A neutral copper vacancy defect (VCu) in YCuS2 (space group P21/c) (32-atom simulation cell) was studied in LDA, where its computed largest energy gap near the Fermi level equals 1.265 eV and its computed energy of the lowest unoccupied state relative to the highest occupied state equals 0.000 eV.

Cs2NaVO4 (space group P21/m) was studied in r2SCAN, where its smallest interatomic separation equals 1.709 Å.

Ti5WRu6 (space group Immm) was studied in PBEsol, where its average volume per atom equals 14 Å^3/atom.

The (010) surface of W2Ga2Al7 (space group C2/m) (8.1 Å thick film) was studied in PBEsol, where its work function φ equals 4.1 eV.